Computed values

With r2SCAN, we obtain for Be4HfTa (P6/mmm) a net magnetic moment of 0.00 μB/atom. With r2SCAN, we obtain for Ga3Mg3N5 (P-1) a volume of 11.8 Å³/atom. Calculations on the (11-21) surface of Ta5N6 (P63/mcm) with r2SCAN yield a surface energy of 2.34 J/m2. With r2SCAN+rVV10, we obtain for the (010) Dy12Ge5S28 surface (P1) a surface energy of 0.83 J/m2.